HSE06 ΔSCF on r2SCAN+rVV10 geometries predicts that a Nb atom (in Cl3Nb; bonded to 3 Cl, and to 2 O of the surface) of the adsorbed product of the step O-H* + O-NbCl4* → (O)2NbCl3* + HCl (earlier: NbCl5 binds at O-H and loses Cl as HCl) on a-SiO2 with OH coverage of 4.1 nm⁻² (coverage 0.69 per nm²) (remark: its lab check passed, but had no case like this; one small patch, and a learned potential made the glass; the surface is metastable, as it has a lower form; its calibration, in a metal, may not carry over; the product may have lower forms; less sure, as electrons probably drifted into a level that the hole pulls down; less sure for a transition metal in a compound) has a Nb 3d5/2 binding energy (referenced to the vacuum level of the adsorbate-free surface, calibrated to one measured line) of 214.25 eV.